MgScIrGe (F-43m)
functional: DFT (PBEsol)
lowest optical phonon frequency at Γ (imaginary shown as negative): 122.7 1/cm
average lattice thermal conductivity at 300 K: 3.243 W/m-K
average lattice thermal conductivity of the isotopically pure crystal at 300 K: 3.272 W/m-K

FeSi-type RuSi (P2₁3), ε_[110] = -0.5%, uniaxial
functional: DFT (r2SCAN)
lowest optical phonon frequency at Γ (imaginary shown as negative): 166.2 1/cm

wurtzite InSb
functional: DFT (PBEsol)
lowest optical phonon frequency at Γ (imaginary shown as negative): 27.87 1/cm

Al₆BP₇ (R3m)
functional: PET-OMat-S (machine-learned potential)
lowest optical phonon frequency at Γ (imaginary shown as negative): 57.13 1/cm
average lattice thermal conductivity at 300 K: 14.41 W/m-K
basal-plane (⊥ c) lattice thermal conductivity at T = 300 K: 13.58 W/m-K
c-axis lattice thermal conductivity at 300 K: 16.07 W/m-K
average lattice thermal conductivity of the isotopically pure crystal at 300 K: 14.42 W/m-K

Cr3Si (Pm-3n)
functional: MACE-MPA-0 (machine-learned potential)
lowest optical phonon frequency at Γ (imaginary shown as negative): 181.2 1/cm

BiSbOS₂ (P4/nmm), (001)-plane biaxial strain: +3%
functional: SevenNet-l3i5+D3(BJ) (machine-learned potential)
lowest optical phonon frequency at Γ (imaginary shown as negative): -117.8 1/cm

Cu₂HgTiS₄ (copper mercury titanium sulfide) (I4̄2m)
functional: DFT (r2SCAN)
lowest optical phonon frequency at Γ (imaginary shown as negative): 43.62 1/cm

Rb-In-Bi compound Rb₂InBi (Cmcm), cell parameters taken from Rb₂AuBi
functional: MACE-MPA-0 (machine-learned potential)
lowest optical phonon frequency at Γ (imaginary shown as negative): -64.81 1/cm

Rh-In compound Rh₂In₃ (P3̄m1), under uniaxial strain of -2.4% in the [0001] direction, other dimensions fixed
functional: HISS
lowest optical phonon frequency at Γ (imaginary shown as negative): 111.2 1/cm

Y-Ga compound YGa (Cmcm), cell parameters taken from YSi
functional: SevenNet-0 (machine-learned potential)
lowest optical phonon frequency at Γ (imaginary shown as negative): 98.47 1/cm

KLi₂BiS₄ (potassium lithium bismuth sulfide) (I4̄2m)
functional: hybrid DFT (HSE06)
lowest optical phonon frequency at Γ (imaginary shown as negative): 86.57 1/cm

AlIn₂Se₂S₂ (C2/m)
functional: DFT (PBEsol)
lowest optical phonon frequency at Γ (imaginary shown as negative): 51.62 1/cm